Computed values

We ran DFT-r2SCAN on EuY3S6 (P21/m) and found that its states at the Fermi level per eV per atom of its element (Eu 5d) is 0.054, its states at the Fermi level per eV per atom of its element (Eu 4f) is 3.19, its states at the Fermi level per eV per atom of its element (Y 4d) is 0.037 and its states at the Fermi level per eV per atom of its element (S 3p) is 0.32.

When NbPd5Zn4 (P4/mmm) is calculated with DFT-r2SCAN, the states at the Fermi level per eV per atom of its element (Nb 4d) is 1.22, the states at the Fermi level per eV per atom of its element (Pd 4d) is 0.18 and the states at the Fermi level per eV per atom of its element (Zn 3d) is 0.007.

We ran DFT-r2SCAN on YTiGe (I4/mmm) and found that its states at the Fermi level per eV per atom of its element (Y 4d) is 0.44, its states at the Fermi level per eV per atom of its element (Ti 3d) is 0.69, its states at the Fermi level per eV per atom of its element (Ge 4s) is 0.004 and its states at the Fermi level per eV per atom of its element (Ge 4p) is 0.083.

We ran DFT-r2SCAN on AuPtBa2 (Amm2, no. 38) and found that its states at the Fermi level per eV per atom of its element (Ba 5d) is 0.67, its states at the Fermi level per eV per atom of its element (Pt 5d) is 0.11 and its states at the Fermi level per eV per atom of its element (Au 5d) is 0.033.

When 2H-NbSe2 (P63/mmc, no. 194) is calculated with r2SCAN+rVV10, the states at the Fermi level per eV per atom of its element (Nb 4d) is 0.61 and the states at the Fermi level per eV per atom of its element (Se 4p) is 0.089.

When WSr3N3 (Cmcm, no. 63) is calculated with DFT-r2SCAN, the states at the Fermi level per eV per atom of its element (Sr 4d) is 0.49, the states at the Fermi level per eV per atom of its element (W 5d) is 0.48 and the states at the Fermi level per eV per atom of its element (N 2p) is 0.077.

We ran r2SCAN+rVV10 on Zn2Sr3As4 (C2/m, no. 12) and found that its states at the Fermi level per eV per atom of its element (Sr 4d) is 0.083, its states at the Fermi level per eV per atom of its element (Zn 3d) is 0.004, its states at the Fermi level per eV per atom of its element (As 4s) is 0.010 and its states at the Fermi level per eV per atom of its element (As 4p) is 0.14.

We ran DFT-r2SCAN on ordered Hf0.5Ti0.5Mo2 (F-43m, no. 216) and found that its states at the Fermi level per eV per atom of its element (Hf 5d) is 0.38, its states at the Fermi level per eV per atom of its element (Ti 3d) is 0.59 and its states at the Fermi level per eV per atom of its element (Mo 4d) is 0.40.

When La2Zn5Sn (Cmcm) is calculated with DFT-r2SCAN, the states at the Fermi level per eV per atom of its element (La 5d) is 0.91, the states at the Fermi level per eV per atom of its element (La 4f) is 0.094, the states at the Fermi level per eV per atom of its element (Zn 3d) is 0.008, the states at the Fermi level per eV per atom of its element (Sn 5s) is 0.009 and the states at the Fermi level per eV per atom of its element (Sn 5p) is 0.24.

When Cu2PtAl (I-4m2) is calculated with DFT-r2SCAN, the states at the Fermi level per eV per atom of its element (Cu 3d) is 0.12, the states at the Fermi level per eV per atom of its element (Pt 5d) is 0.24 and the states at the Fermi level per eV per atom of its element (Al 3p) is 0.41.

We ran DFT-r2SCAN on RhRu2ZrB (P4/mmm, no. 123) and found that its states at the Fermi level per eV per atom of its element (Zr 4d) is 0.052, its states at the Fermi level per eV per atom of its element (Ru 4d) is 0.60, its states at the Fermi level per eV per atom of its element (Rh 4d) is 0.31 and its states at the Fermi level per eV per atom of its element (B 2p) is 0.015.

We ran r2SCAN+rVV10 on Bi2Rh2Ba (P21/m, no. 11) and found that its states at the Fermi level per eV per atom of its element (Ba 5d) is 0.36, its states at the Fermi level per eV per atom of its element (Rh 4d) is 0.64, its states at the Fermi level per eV per atom of its element (Bi 6s) is 0.042 and its states at the Fermi level per eV per atom of its element (Bi 6p) is 0.42.